Simulation summary

At the DFT-r2SCAN level, BaAlSn<sub>2</sub> (space group Cmcm, orthorhombic) shows a states at the Fermi level per eV per atom of its element (Ba 5d) of 0.30, a states at the Fermi level per eV per atom of its element (Al 3p) of 0.19, a states at the Fermi level per eV per atom of its element (Sn 5s) of 0.068 and a states at the Fermi level per eV per atom of its element (Sn 5p) of 0.36.

At the DFT-HSE06 level, CaNi<sub>2</sub>RuO<sub>6</sub> (space group R3, rhombohedral) shows a computed least direct gap of 1.88 eV.

According to DFT-r2SCAN, Zr<sub>2</sub>Ni<sub>2</sub>Au (space group P4/mbm, tetragonal) has a computed band gap of 0.00 eV.

According to DFT-HSE06, NaInTe<sub>2</sub> (space group I4/mcm, tetragonal) has a computed band gap of 1.34 eV.